compound; system; theory; remark; result
bare (100) face of TiN; "reaction MoO2Cl2 → MoO2Cl* + Cl* at a full inhibitor layer of 1,3-diisopropylimidazol-2-ylidene (bound by IiPr → C9H15N2* + ½ H2; 1.7 per nm²), less one molecule per cell,, 1.78 nm² cell"; r2SCAN+rVV10; its electronic state is in doubt; "reacting Mo-Cl distance at the transition state 3.91 Å; reacting Cl-Ti distance at the transition state 2.80 Å"
bare W(110) surface; "reaction MoCl5 → MoCl4* + Cl* at a full inhibitor layer of 1,2-ethanedithiol (bound by ethanedithiol → C2H5S2* + ½ H2; 3.4 per nm²), less one molecule per cell,, 1.48 nm² cell"; r2SCAN+rVV10; "an unconfirmed saddle; other bonds change too; the inhibitors move aside, over an unknown barrier"; "reacting Mo-Cl distance at the transition state 3.54 Å; reacting Mo-W distance at the transition state 2.92 Å; reacting Cl-W distance at the transition state 2.37 Å"
bare Rh(111) surface; "reaction MoO2Cl2 → MoO2Cl* + Cl* at a full inhibitor layer of aniline (bound by aniline → C6H6N* + ½ H2; 3.0 per nm²), 0.99 nm² cell"; r2SCAN+rVV10; r2SCAN+rVV10's magnetism here may be an artefact; "reacting Mo-Cl distance at the transition state 2.75 Å; reacting Cl-Rh distance at the transition state 2.75 Å"
(110)-oriented Mo with a (2×1) superstructure of O in threefold hollows (one O per two surface Mo atoms); "reaction MoCl5 → MoCl4* + Cl* at a full inhibitor layer of butanethiol (bound by BuSH → C4H9S* + ½ H2; 5.0 per nm²), less one molecule per cell,, 1.82 nm² cell"; r2SCAN+rVV10; "an unconfirmed saddle; the reference layer relaxed to a lower form"; "reacting Mo-Cl distance at the transition state (shorter of two) 2.48 Å; reacting Mo-Cl distance at the transition state (longer of two) 3.42 Å; reacting Mo-O distance at the transition state 4.02 Å"